When Li_C in 4H-CSi (4H polytype, Li displaced from the quasi-cubic C site into a vacancy-interstitial-like configuration, q = +1) is calculated with r2SCAN, the Li–Si distance (7th nearest Si among the neighbors of Li and of its original site) is 3.53 Å and the k_stretch(Li–Si) for the 7th closest Si to Li among those adjacent to it or to its initial site is 0.2 eV/Å².